Computed values

* Nb2RhS6, neutral Rh vacancy defect in a sheet, 45-atom supercell, elemental reference states: HSE06 (remark: doubtful: it includes the strain energy of another functional's geometry) defect formation enthalpy ΔHf 3.84 eV
* Ni6In2SnSb in P-6m2, no. 187, neutral Sb antisite on the In site, 30-atom supercell, elemental reference states: PBEsol defect formation enthalpy ΔHf -0.62 eV
* Ti6PtNiSi8 in Pm, neutral Pt-on-Si antisite (site 4 of 8), 32-atom cell, from the pure elements: PBEsol defect formation enthalpy ΔHf -0.58 eV
* Au3In4Sn2 in P-3m1, neutral Sn interstitial, 36-atom cell, from the pure elements: HSE06 (remark: doubtful: it includes the strain energy of another functional's geometry) defect formation enthalpy ΔHf 2.02 eV
* Sc3C in R-3m, no. 166, neutral C vacancy defect, supercell size: 36 atoms, chemical potential limit: Sc-rich: LDA (remark: doubtful: it includes the strain energy of another functional's geometry) defect formation enthalpy ΔHf 0.39 eV
* Ru3PtGa4 in R-3m, neutral Ru vacancy (14-fold site), 32-atom cell, from the pure elements: PBEsol defect formation enthalpy ΔHf 0.71 eV
* Bi3SbS3Te3 in Cm, no. 8, neutral S vacancy defect (next to 3 Sb), 30-atom supercell, elemental reference states: r²SCAN+D3(BJ)-ATM defect formation enthalpy ΔHf 1.46 eV
* LiLaGe2 in Pnma, no. 62, neutral Li vacancy defect, 32-atom supercell, elemental reference states: AM05 (remark: doubtful: it includes the strain energy of another functional's geometry) defect formation enthalpy ΔHf 1.23 eV
* Zn2Ga in I4/mmm, no. 139, neutral interstitial N, supercell size: 27 atoms, chemical potential limit: Ga-rich: PBEsol defect formation enthalpy ΔHf 1.77 eV
* Mg4AlSn in P4/mmm, no. 123, neutral Al vacancy defect, 24-atom supercell, elemental reference states: optB88-vdW (remark: doubtful: it includes the strain energy of another functional's geometry) defect formation enthalpy ΔHf 0.94 eV
* Mg2YAg in F-43m, neutral C interstitial, 32-atom cell, from the pure elements: r²SCAN+SOC (remark: doubtful: it includes the strain energy of another functional's geometry) defect formation enthalpy ΔHf 1.06 eV
* KAgZrF6 in P312, no. 149, neutral Ag interstitial, 27-atom supercell, elemental reference states: HSE06 defect formation enthalpy ΔHf 2.48 eV
* Sc4InGeC2 in P-6m2, no. 187, neutral Ge vacancy defect, 32-atom supercell, elemental reference states: r2SCAN (remark: doubtful) defect formation enthalpy ΔHf 1.31 eV
* ZrTiTa2N4 in Pmm2, no. 25, neutral N vacancy defect (next to 3 Ta, 1 Ti and 2 Zr), 32-atom supercell, elemental reference states: r²SCAN+SOC (remark: doubtful: it includes the strain energy of another functional's geometry) defect formation enthalpy ΔHf 3.08 eV
* Zr4NiSi4 in C2/m, no. 12, neutral Si vacancy defect (10-fold site), 27-atom supercell, elemental reference states: HSE06 (remark: doubtful: it includes the strain energy of another functional's geometry) defect formation enthalpy ΔHf 3.46 eV
* Ag2HgGeS2Se2 in C2, no. 5, neutral Se antisite on the S site, 32-atom supercell, elemental reference states: HSE06 defect formation enthalpy ΔHf 0.06 eV
* In5GaS8 in I-4, no. 82, neutral In vacancy defect (6-fold site), 28-atom supercell, elemental reference states: HSE06 (remark: doubtful: it includes the strain energy of another functional's geometry) defect formation enthalpy ΔHf -0.70 eV
* RhPtGe in F-43m, no. 216, neutral Pt antisite on the Rh site, 24-atom supercell, elemental reference states: HSE06 (remark: doubtful: it includes the strain energy of another functional's geometry) defect formation enthalpy ΔHf 0.08 eV
* Ir3Rh in P4/mmm, no. 123, neutral Ir antisite on the Rh site, supercell size: 32 atoms, chemical potential limit: Ir-rich: HSE06 (remark: doubtful: it includes the strain energy of another functional's geometry) defect formation enthalpy ΔHf -0.08 eV
* BaAlGe in P-6m2, neutral Al vacancy, 24-atom cell, from the pure elements: AM05 (remark: doubtful: it includes the strain energy of another functional's geometry) defect formation enthalpy ΔHf 0.98 eV
* KNa2SbCl6 in R3, no. 146, neutral Cl interstitial, 30-atom supercell, elemental reference states: MS0 (remark: doubtful: it includes the strain energy of another functional's geometry) defect formation enthalpy ΔHf 0.67 eV
* SrMnTeO6 in P312, no. 149, neutral interstitial H, 27-atom supercell, elemental reference states: PBEsol defect formation enthalpy ΔHf 0.03 eV
* NbRu3Co2Al4 in P4mm, neutral Ru vacancy (next to 8 Al, 1 Co and 5 Ru), 40-atom cell, from the pure elements: r2SCAN (remark: doubtful) defect formation enthalpy ΔHf 1.69 eV
* BaCuP2O7 in P-1, no. 2, neutral O vacancy defect (site 2 of 7), 44-atom supercell, elemental reference states: HSE06 defect formation enthalpy ΔHf 4.63 eV
* TaSn2SSe5 in P3m1, no. 156, neutral Se vacancy defect (site 4 of 5), 36-atom supercell, elemental reference states: PET-OMAD-S (machine-learned potential) (remark: doubtful: it includes the strain energy of another functional's geometry) defect formation enthalpy ΔHf 1.24 eV
* Sn2Si5CGe6 in P1, no. 1, neutral Si interstitial, 28-atom supercell, elemental reference states: PBEsol defect formation enthalpy ΔHf 0.60 eV
* Zr2FeAl3 in R-3m, no. 166, neutral Zr antisite on the Fe site, 24-atom supercell, elemental reference states: HSE06 (remark: doubtful: it includes the strain energy of another functional's geometry) defect formation enthalpy ΔHf 0.68 eV
* SrPd3Au2 in P6/mmm, no. 191, neutral Au vacancy defect, 36-atom supercell, elemental reference states: PET-OMat-S (machine-learned potential) defect formation enthalpy ΔHf 1.28 eV
* TiRuRhZn in P4mm, no. 99, neutral Zn antisite on the Ru site, 32-atom supercell, elemental reference states: r2SCAN defect formation enthalpy ΔHf 0.06 eV
* WMo8 in I4/mmm, no. 139, neutral Mo vacancy defect (next to 6 Mo and 2 W), supercell size: 27 atoms, chemical potential limit: W-rich: LDA (remark: doubtful: it includes the strain energy of another functional's geometry) defect formation enthalpy ΔHf 3.52 eV
* Zr2TiNb3N6 in P3m1, no. 156, neutral Zr vacancy defect (site 2 of 2), 48-atom supercell, elemental reference states: r²SCAN+rVV10 defect formation enthalpy ΔHf 3.19 eV
* Tl2PbHfSe4 in C2/c, no. 15, neutral Tl antisite on the Pb site, 32-atom supercell, elemental reference states: r²SCAN+SOC (remark: doubtful: it includes the strain energy of another functional's geometry) defect formation enthalpy ΔHf 0.85 eV